Calculated properties

We ran M06-SX on Cs2CuMnI6 (cesium copper manganese iodide) (I4/mmm) and found that its computed energy band gap is 0.57 eV. We ran PBEsol on a Cd_Ga center in Co-Ni-Ga compound Co5Ni2Ga (Amm2) (1-in-4 replacement) and found that its mean density of states in a window of roughly ±0.4 eV centred on E_F is 1.057 states/eV per atom, its electron spin polarization in an energy window around E_F is -56.06 %, its total spin magnetic moment of the cell is 34.01 Bohr magnetons and its largest local magnetic moment (spin contribution) is 1.694 Bohr magnetons. When the (010) surface of Na6CdGe2 (sodium cadmium germanide) (C2/m) (10.4 Å thick film) is calculated with r2SCAN+SOC, the mean density of states in a window of roughly ±0.2 eV centred on E_F is 0.207 states/eV per atom. When the (100) surface of CsAlTe2 (C2/c) (11.1 Å film) is calculated with LDA, the ionisation energy is 4.67 eV. When the (110) surface of RuCo2GeSi2 (P4mm) (8.1 Å film) is calculated with PBEsol, the mean density of states in a window of roughly ±0.2 eV centred on E_F is 0.596 states/eV per atom, the electron spin polarization in an energy window around E_F is 6.64 % and the largest local magnetic moment (spin contribution) is 0.124 Bohr magnetons. When a V_Al⁰ center in AlBN2 (P-4m2) (pure-element reservoirs, 32-atom supercell) is calculated with WC (remark: doubtful: it includes the strain energy of another functional's geometry), the E_form is 7.40 eV. When a Li_Al center in L21 TaCo2Al (1-in-8 replacement) is calculated with HSE06, the mean density of states in a window of roughly ±0.4 eV centred on E_F is 0.290 states/eV per atom, the electron spin polarization in an energy window around E_F is 30.57 %, the total spin magnetic moment of the cell is 14.11 Bohr magnetons and the largest local magnetic moment (spin contribution) is 1.321 Bohr magnetons. When a Pb_Ge center (site 1 of 3) in Sn4Ge3Si3 (Cm) (1-in-9 replacement) is calculated with r²SCAN, the mean density of states in a window of roughly ±0.4 eV centred on E_F is 0.121 states/eV per atom. When the (101) surface of Pt4Ag (I4/m) (9.9 Å film) is calculated with PBEsol, the work function is 5.27 eV. When In substituting for Ga (site 2 of 2) in Ga3Al4BN8 (Cm) (1 in 12) is calculated with HSE12 (remark: doubtful: the cell isn't fully relaxed), the computed largest eigenvalue gap in the neighborhood of the Fermi level is 4.612 eV and the computed ε(lowest unoccupied) − ε(highest occupied) is 4.612 eV. We ran MACE-MPA-0 (machine-learned potential) on the Mg-Ru-In compound Mg2RuIn (P6_3/mmc) and found that its atomic volume is 19.9 Å³ per atom. When the (10-10) surface of Sc-Pd-In compound Sc3Pd2In3 (P-62m) (12.8 Å thick film) is calculated with HISS, the work function is 3.69 eV. We ran r2SCAN+SOC on Sc2AsSe (P4/mmm) and found that its mean density of states in a window of roughly ±0.4 eV centred on E_F is 0.382 states/eV per atom. We ran PBEsol on the (110) surface of Ir-In-Ga compound Ir5InGa4 (P4/mmm) (6.3 Å thick film) and found that its E_surf is 1.68 J/m2. When an In_Zn center (14-fold site) in Ir4Zn3Si (iridium zinc silicide) (I4/mmm) (1-in-12 replacement) is calculated with SOGGA (remark: doubtful: it includes the strain energy of another functional's geometry), the ΔE_sub is 0.44 eV. We ran PBEsol on a neutral Sc vacancy in ScPtPd2 (P4/mmm) (32-atom cell, from the pure elements) and found that its E_form is 5.34 eV. We ran PET-OMat-S (machine-learned potential) on a Hg_Ag center (site 1 of 2) in Ag3BiSe4 (silver bismuth selenide) (I-42m) (1-in-12 replacement) and found that its ΔE_sub is -0.33 eV. When a V_Ba⁰ center (next to 4 H) in Ba8Sb4OH2 (I4/mmm) (30-atom simulation cell) is calculated with r²SCAN, the average outward displacement of the defect's nearest neighbors is 0.177 Å and the largest atomic shift in the host crystal is 0.236 Å. When the (100) surface of Ru5Ir4 (I4/mmm) (16.1 Å film) is calculated with HSE06, the mean density of states in a window of roughly ±0.2 eV centred on E_F is 0.841 states/eV per atom. We ran HSE06 on the (100) GaAl4As2Sb3 surface (I-4m2) (6.3 Å thick film) and found that its computed minimum direct energy gap is 0.918 eV. When Ni substituting for Co in CoPdP (P4/nmm) (1 in 8) is calculated with r2SCAN+rVV10, the ΔE_sub is 0.22 eV. We ran r²SCAN on Ca6Mg2N (Fm-3m) and found that its atomic volume is 30.6 Å³ per atom. We ran PBEsol on a Ru_Fe center (next to 5 Co and 3 Fe) in Fe-Co compound Fe5Co3 (R-3m) (1-in-20 replacement) and found that its mean density of states in a window of roughly ±0.4 eV centred on E_F is 0.745 states/eV per atom, its electron spin polarization in an energy window around E_F is -33.36 %, its total spin magnetic moment of the cell is 71.72 Bohr magnetons and its largest local magnetic moment (spin contribution) is 2.761 Bohr magnetons. When Hf2InB2 (Cmmm) is calculated with PBEsol (remark: without LO-TO splitting), the highest Γ-point phonon frequency is 952 cm-1. We ran r²SCAN on the (100) surface of Pb4SnTe5 (lead tin telluride) (Immm) (9.1 Å thick film) and found that its mean NN distance is 3.040 Å, its slab thickness between the outermost nuclei is 7.135 Å and its minimum atomic pair distance r_min is 2.980 Å. When the (100) surface of Ba-Mg-In compound Ba2Mg6In (C2/m) (10.6 Å thick film) is calculated with optB88-vdW (remark: doubtful), the mean density of states in a window of roughly ±0.2 eV centred on E_F is 0.690 states/eV per atom. We ran HSE06 on a Ga_Cd center (site 1 of 2) in Mg2Cd2ZnS5 (magnesium cadmium zinc sulfide) (Cm) (16.7% Ga doping) and found that its computed largest eigenvalue gap in the neighborhood of the Fermi level is 2.761 eV and its computed ε(lowest unoccupied) − ε(highest occupied) is 0.000 eV. We ran HSE06 on the (11-20) surface of BaMgZn2Ga2 (P-3m1) (6.6 Å film) (remark: doubtful: it includes the strain energy of another functional's geometry) and found that its E_surf is 0.72 J/m2. We ran MACE-MPA-0 (machine-learned potential) on a V_Al⁰ center in Mg-Al-Sn compound Mg4AlSn (P4/mmm) (pure-element reservoirs, 24-atom supercell) and found that its E_form is 0.84 eV. We ran PBEsol on a V_Ti⁰ center in KTiS2 (potassium titanium sulfide) (R3m) (pure-element reservoirs, 28-atom supercell) and found that its E_form is 3.30 eV. When Ga19Sn2P15Sb6 (Cm) (dopants on nearby sites) is calculated with SevenNet-l3i5+D3(BJ) (machine-learned potential), the defect–defect interaction energy (negative if attractive) is 0.118 eV. We ran HISS on Ca2PN3 (Cmce) and found that its computed minimum direct energy gap is 4.608 eV.